At the HSE level, LiLa2SbO6 [P21/c] shows a computed lowest direct bandgap of 6.29 eV.
At the r²SCAN level, MnGa4 [Im-3m] shows a net magnetization of 0.00 μ_B/atom.
At the r2SCAN+rVV10 level, Se1 Te2 [C2, No. 5] shows an enthalpy of formation of -0.02 eV per atom.
According to r²SCAN, Nb1 Re2 Si1 [Fm-3m, No. 225] has a V/N of 14.7 Å³ per atom.
According to r2SCAN+rVV10, Ge1 S3 Sn1 [Ima2, No. 46] has a computed energy gap of 1.87 eV. Experimentally, Ge1 S3 Sn1 (monoclinic) has a band gap of 2.23 eV.
At the GGA-PBEsol level, BiSbTe2 [P3m1] shows a net magnetization of 0.00 μ_B/atom.
According to r²SCAN, H3 In1 Ti3 [Pm-3n, No. 223] has a V/N of 11.2 Å³ per atom.
At the r2SCAN+rVV10 level, Cu2 La3 Si4 [P-62m, No. 189] shows a main component Vzz of the copper EFG tensor of 5.01 10²¹ V/m², an asymmetry parameter of the electric field gradient at the copper site of 0.00, a ν_NQR(⁶³Cu) of 13.32 MHz and a ⁶³Cu quadrupole coupling constant of 26.64 MHz.